DFT results

monoclinic HgC<sub>4</sub>N<sub>2</sub>H<sub>4</sub>Cl<sub>2</sub> in C2/m, free holes by HSE06+SOC → Seebeck coefficient at 900 K (doping 1e+18 per cm³) 806 μV/K, Seebeck coefficient at 900 K (doping 1e+19 per cm³) 607 μV/K, Seebeck coefficient at 900 K (doping 1e+20 per cm³) 410 μV/K, Seebeck coefficient at 900 K (doping 1e+21 per cm³) 217 μV/K
BaSnGe3O9 in P-6c2 by r2SCAN (remark: signs depend on the cell's orientation) → piezoelectric stress coefficient (e22) 0.05 C/m²
monoclinic SrNb<sub>2</sub>O<sub>6</sub> (strontium metaniobate) in C2/m by r2SCAN → rms displacement at 298 K (Sr, a) 0.122 Å, rms displacement at 298 K (Sr, b) 0.080 Å, rms displacement at 298 K (Sr, c) 0.086 Å, rms displacement at 298 K (Nb, a) 0.068 Å, rms displacement at 298 K (Nb, b) 0.061 Å, rms displacement at 298 K (Nb, c) 0.072 Å
cubic Ca<sub>3</sub>LaP<sub>3</sub> in P2<sub>1</sub>3 by r2SCAN → isochoric specific heat at 298 K 0.462 J/(g K)
monoclinic SrCuInSe<sub>3</sub> in P2<sub>1</sub>/m, temp. 300 K by r2SCAN+rVV10 → median free path (heat carriers) 19 nm, median speed (heat carriers) 1.9 km/s, median lifetime (heat carriers) 9.5 ps
SmTl in Pm-3m by r2SCAN → mean on site force constant (Sm) 73 N/m, mean on site force constant (Tl) 56 N/m
BaGaSnH in P3m1 by r2SCAN → mean electronic permittivity 15.62
monoclinic GeIrTe in P2<sub>1</sub>/c by r2SCAN+SOC (remark: The undoped crystal's own electrons and holes change the coefficient by 10 μV/K or more up to 10¹⁸ per cm³ at 900 K, and the second set's often at heavier doping and lower temperature too. Those values hang on the gap, and on giving electrons and holes the same relaxation time. r2SCAN usually makes a gap too narrow. HSE06 gives these bands a gap of 1.32 eV) → undoped Seebeck coefficient (600 K) 189 μV/K, undoped Seebeck coefficient (900 K) 135 μV/K
double perovskite Sr<sub>2</sub>InTaO<sub>6</sub>, temp. 300 K by r2SCAN → frequency below which heat is carried (50%) 66 cm-1, frequency below which heat is carried (90%) 246 cm-1
Ba3Mg2Cu2Sb4 in P-3m1 by r2SCAN+rVV10 → rms displacement at 298 K (Ba, c) 0.102 Å, rms displacement at 298 K (Ba, perpendicular to c) 0.102 Å, rms displacement at 298 K (Mg, c) 0.108 Å, rms displacement at 298 K (Mg, perpendicular to c) 0.109 Å, rms displacement at 298 K (Cu, c) 0.122 Å, rms displacement at 298 K (Cu, perpendicular to c) 0.110 Å
La2ZnRhO6 in P21/c by r2SCAN → mean on site force constant (La) 155 N/m, mean on site force constant (Zn) 138 N/m, mean on site force constant (Rh) 514 N/m, mean on site force constant (O) 152 N/m
tetragonal Sr<sub>2</sub>Zn<sub>3</sub>As<sub>2</sub>O<sub>2</sub> in I4/mmm by r2SCAN (remark: without LO-TO splitting) → highest zone-center phonon 480 cm-1
triclinic LiCdBO<sub>3</sub> (lithium cadmium borate) in P-1, CB electrons by r2SCAN+SOC → Seebeck coefficient at 300 K (doping 1e+18 per cm³) -400 μV/K, Seebeck coefficient at 300 K (doping 1e+19 per cm³) -210 μV/K, Seebeck coefficient at 300 K (doping 1e+20 per cm³) -67 μV/K
rhombohedral FeAlF<sub>6</sub> in R-3 by r2SCAN+U and HSE06 → electronic permittivity 2.20, ionic permittivity 4.14, refractive index 1.48, birefringence 0.009, reflectance below the gap 0.038, electronic polarisability 6.36 Å³ per formula unit
hexagonal CaCuP in P6<sub>3</sub>/mmc by r2SCAN (remark: may be too low, without LO-TO splitting) → highest phonon frequency 344 cm-1
Ba3NF3 in P21/m by r2SCAN → rms displacement along one axis at 298 K (Ba) 0.107 Å, rms displacement along one axis at 298 K (N) 0.129 Å, rms displacement along one axis at 298 K (F) 0.132 Å